Calculated properties

r2SCAN+rVV10 gives the band of the Si-C stretch of CH bonded to C and Si (mixed with the motion of the slab's own bonds; 2 modes per cell) at the reacting site after the step C2H2(g) → C2H2* (at the two atoms of one dimer (bare Si and bare Si)) on otherwise H-covered Si(001)-2×1 (2.4 nm² cell) (remark: not checked against measurements; the product may have lower forms) an infrared intensity per cell for polarization perpendicular to the surface of 5.7 km/mol.

RPBE predicts that Al migration in bulk Rh (remark: the same calculation in r2SCAN missed its lab check) has a Qd, including any defect formation of 3.21 eV.

LAK with a full core hole on r2SCAN geometries gives a hydroxyl's O at interstitial H (charge +1) in amorphous In-Ga-Zn oxide (In:Ga:Zn = 3:1:1) (remark: such values missed their lab check; a learned potential made the glass; some sites aren't minima in HSE06; some sites include a lasting rearrangement of the glass) an O K-edge absorption centroid shift relative to the same atom without the defect, averaged over 32 sites of 1.00 eV, a defect-induced shift of the O K-edge XAS centroid for the same atom (lowest of 32 sites) of 0.58 eV, a shift in the center of gravity of the O K-edge absorption spectrum relative to the same atom in the defect-free structure, highest value among 32 sites of 1.63 eV, an O K-edge NEXAFS centroid shift scatter (1σ, N = 32 sites) of 0.22 eV, a shift of the intensity-weighted mean energy of the oxygen K-edge absorption from the same atom's defect-free value, averaged across the 5 sites where the absorber is bound to 2 In and 1 Zn of 1.04 eV and a per-atom defect-induced shift of the O K-edge centroid, averaged over the 13 O sites coordinated by 3 In of 0.98 eV.

r2SCAN+rVV10 with HSE06 band edges gives calcium at the molybdenum position in rhombohedral MoS2 (with the pure elements as reservoirs) (remark: not checked against measurements) a defect formation energy with EF halfway between the VBM and CBM of 2.56 eV and an equilibrium charge state for a mid-gap Fermi level of -1 e.

r2SCAN on HSE06 geometries gives F on O's site next to Ti on Hf's site in HfZrO4 [Pc] (polar orthorhombic phase, Hf and Zr in alternate (001) planes, charge 0, spin 1/2, on the O site with 2 Hf and 1 Zr at a mean 2.11 Å, about C1 symmetry, nucleus: Zr with 7 O at 2.04 to 2.25 Å, 3.35 Å from the atom with the most spin) (remark: hardly checked against measurements for such a metal; the isotropic part lacks core polarization; in a test radical the isotropic part was over 25% off the all-electron value) a ⁹¹Zr anisotropic hyperfine coupling constant b (A∥ = a + 2b) of 0.30 MHz.

r2SCAN on r2SCAN+rVV10 geometries predicts that a surface Mo atom (bonded to 10 Mo, and to C and Al of the adsorbate; 0.1 Å above the adsorbate-free surface's top heavy atom) beside intact adsorbed AlHMe2 on bare Mo(110) (coverage 0.89 per nm²) (remark: partly dissociated, with a bond stretched by over 18%; at best metastable, as a reacted form is lower) has a Mo Bader charge (ground state) of 0.03 e and a q_Bader(Mo) with the core hole (hole charge included) of -0.45 e.

RPBE//r2SCAN+rVV10 gives the reaction OH* + NH3 → NH2* + H2O (surface group's replacement) on hydroxylated rutile-SnO2(110) carrying 4.7 terminal OH nm⁻² and 4.7 bridging OH nm⁻² (1.29 nm² cell) (remark: not checked against measurements; sensitive to the slab's thickness) an activation energy from the adsorbed state of 2.47 eV, a saddle-point energy relative to the separated reactants of 2.27 eV and an energy barrier of the reverse surface reaction, from adsorbed products of 2.02 eV.

RPBE at r2SCAN's lattice predicts that the complex formed by lithium at an interstitial site and magnesium at the zinc position in wurtzite ZnO [P63mc, No. 186] (charge +1, Cs symmetry) has a mean separation of the defect's lithium atom from 3 neighbouring oxygen atoms of 1.949 Å and a mean separation of the defect's magnesium atom from 4 neighbouring oxygen atoms of 1.962 Å.

HSE06 ΔSCF predicts that an In atom (bonded to 4 O at 2.03 to 2.12 Å; 3.4 Å from the defect's centre; 5.6 Å into the amorphous InGaZnO4 from the other interface) at an O vacancy (charge +2; 6.3 Å into the amorphous InGaZnO4 from the interface) in a stack of amorphous HfO2 on amorphous InGaZnO4 (remark: atoms' shifts narrowly missed their lab check; one small model of the interface; includes a wider rearrangement of the stack; atoms move off their sites) has an EB − ⟨EB⟩ for In 3d (average taken inside the amorphous InGaZnO4 without the defect) of 1.03 eV.

ωB97M-V/SMD//B3LYP-D4 predicts that Si-Si scission by OH⁻(aq) (Si model cluster: Si(OH)3-Si(SiH3)3) (3 further explicit waters, etchant at 1 mol/L, associative path) (remark: this method missed its lab check; in ωB97M-V/SMD it lies below a neighboring minimum, so is no barrier from that side) has a G_rel of the second TS (Si–Si bond rupture, 25 °C, zero at the isolated reactants) of 0.6 kJ/mol.

r2SCAN predicts that ScAl3 [Pm-3m, No. 221] (L12 structure, in uniaxial strain normal to (110), lateral lattice held) has a σ_true at 18% tensile strain of 14.0 GPa and a σ_true at 21% tensile strain of 14.5 GPa.

r2SCAN predicts that In2O3 in the Ia-3 structure with 3.12% substitution of In by Mo (9.5×10²⁰ cm⁻³) (periodic array of neutral dopants, site beside 6 O, at the undoped r2SCAN lattice, site symmetry -3, no spin-orbit coupling) (remark: not checked against measurements; another form is close in energy, and other methods may prefer it; dopant states pin the Fermi level, so the carrier count is an estimate) has a band velocity relative to the undoped band's (corrected for the array's band folding, conduction band, at the level that 0.5 electrons per dopant would reach) of 0.96, a spectral weight kept by the unfolded band (conduction band, at the level that 0.5 electrons per dopant would reach) of 96 %, a share of the band on Mo (conduction band, at the level that 0.5 electrons per dopant would reach) of 1.9 % and a share of the band on the replaced atom before doping (conduction band, at the level that 0.5 electrons per dopant would reach) of 1.9 %.

r2SCAN+rVV10 predicts that a short-circuited Au(001)/PbTiO3(001)/Au(001) capacitor with a tetragonal P4mm film (17 cation planes thick, ending in TiO2, fcc Au strained to fit the film, abrupt single-domain model, at the interface that the polarization points toward) (remark: not checked against measurements; the electrode is strained by up to 5.7%) has an interfacial separation (outermost film cations to first electrode plane) of 2.42 Å, a buckling of the first electrode layer of 0.00 Å, a total Bader charge in the interface-side half of the electrode slab of -1.81 e/nm², a mean Bader charge on the outermost oxygen atoms of the film of -1.20 e and a height of the film's outermost O atom relative to its last cation plane of -0.34 Å.

PBEsol gives the band of the symmetric Zn-C stretch of CH3 bonded to two Zn (one mode per cell) at the reacting site after the step AlMe2* → AlMe* + Me* (earlier: AlMe3 monomer dissociates at its bond to Me) on bare amorphous InGaZnO4 (1.2 nm² cell) (remark: not checked against measurements; one small patch, and a learned potential made the glass; the product may have lower forms) an infrared intensity per cell for polarization perpendicular to the surface of 4.1 km/mol.

r2SCAN+rVV10 predicts that the reaction N-Ta(NMe2)4* + H → N-Ta(NMe2)3(NMeCH2)* + H2 (hydrogen abstraction by a radical; following N-H* + Ta(NMe2)5 → N-Ta(NMe2)4* + HNMe2; the grafted Ta is bonded to one N of the surface) on θ-TaN(0001), with a full layer of NH in the places of the next N (0.89 nm² cell) (remark: not checked against measurements; its electronic state is in doubt) has a saddle-point energy relative to the separated reactants of -0.12 eV, an energy barrier of the reverse surface reaction, from adsorbed products of 0.78 eV and an energetic span of the reaction path, desorption included (largest rise from any state to a later one) of 0.06 eV.

r2SCAN with HSE06 band edges gives Cr on Mg's site in MgZn7Se8 [F-43m] (an ordered alloy) (remark: a charge may not be stable; this method missed its lab check) a highest stable defect charge state of 2 e.

LAK on r2SCAN geometries gives an O atom (neighbours Zn at 1.92 Å (which has 4 O), Zn at 1.92 Å (4 O), Zn at 1.96 Å (4 O), In at 2.15 Å (6 O); 2.64 Å from the defect) at an O vacancy (charge +2; the missing O was bonded to 1 Ga and 2 Zn; nearest metals Zn at 2.3 Å, Zn at 2.4 Å, Ga at 2.5 Å, Zn at 2.9 Å and Ga at 3.0 Å) in a-In–Ga–Zn–O with cation ratio In:Ga:Zn = 1:3:6 (remark: such values missed their lab check; a learned potential made the glass) a ¹⁷O quadrupole coupling constant (C_Q) of 1.82 MHz and a quadrupolar asymmetry parameter ηQ of 0.34.

HSE06 on r2SCAN geometries predicts that a Ga atom (neighbours O at 1.84, 1.84 and 1.87 Å; H at 1.55 Å; nearest metal Ga at 2.78 Å; 1.55 Å from the defect) at an O vacancy holding two H (charge 0; as two H on metals; the missing O was bonded to 3 Ga; nearest metals Ga at 1.7 Å, Ga at 1.9 Å, Ga at 2.3 Å, Ga at 3.3 Å and Ga at 3.4 Å) in amorphous gallium zinc oxide with an atomic Ga:Zn ratio of 5:1 (remark: such values missed their lab check; a learned potential made the glass) has a ⁷¹Ga QCC (C_Q) of -28.3 MHz and a quadrupolar asymmetry parameter ηQ of 0.68.

r2SCAN+rVV10 predicts that layered hexagonal (held flat) GaN with Zn on 16.7% of the cation sites and Hf on 16.7% of the cation sites (clamped to the wurtzite phase's (0001) plane at -2% biaxial strain, one quasi-random Ga32Zn8Hf8N48 cell) has a N effective coordination number of 3.1 and a mean bond length at N sites of 1.870 Å.

r2SCAN+rVV10//rev-vdW-DF2 gives an adlayer of atomic N on Si/Ti-terminated Ti5Si3(0001) (1.44 nm² cell) (remark: not checked against measurements; the surface itself rearranges; a forced packing, past saturation; run without spin, with rev-vdW-DF2's change with spin added; the program warned about an electronic state) an average formation energy per adsorbate at a coverage of 20.1 nm⁻², relative to gas-phase N2 of -1.55 eV.

HSE06 gives tungsten at an interstitial site in monoclinic HfO2 [P21/c, No. 14] (in its lowest form at each charge) (remark: not checked against measurements) a relaxation volume for q = +2, EF at the VBM of 13.5 Å^3, a ΔV_rel (q = +2, EF = EC) of 13.6 Å^3, a dE_f/dε_∥ ((001) biaxial strain, tension positive, charge state +2, EF = E_VBM) of -142 meV/% and a strain coefficient of the formation energy for uniaxial stress along [100], tension positive, charge state q = +2, EF = VBM of -13 meV/%.

LAK on r2SCAN geometries predicts that an O atom (bonded to 3 In; 3.77 Å from the defect) at interstitial H (charge -1; as H on metal; nearest metals In at 1.8 Å, In at 1.8 Å, In at 3.2 Å, In at 3.5 Å and In at 3.6 Å) in amorphous indium zinc oxide with an atomic In:Zn ratio of 2:1 (remark: such values missed their lab check; a learned potential made the glass; usually not the lowest form at this charge; includes a lasting rearrangement of the glass) has a ¹⁷O quadrupole coupling constant (C_Q) of 3.04 MHz.

HSE06 predicts that Al on Ga's site next to Li on Ga's site in wurtzite GaN [P63mc] (net spin 1 μB at charge -1 and 0 μB at charge -2) (remark: the carrier changes its orbital on the way; from an extrapolated curve; such barriers missed their lab check, and real ones can be far lower) has a ΔEb for hole capture, q = -2 (classical, from potential energy curves along the configuration coordinate) of 0.15 eV.

r2SCAN on HSE06 geometries predicts that Si on Hf's site next to Si on Hf's site in HfSiO4 [I41/amd] (charge +2, spin 1, about C1 symmetry, nucleus: O with 1 Si at 1.59 Å and 1 Hf at 2.08 Å, 3.07 Å from the atom with the most spin) has a ¹⁷O CQ of -3.08 MHz and a Voronoi spin population of the atom of 0.045 electrons.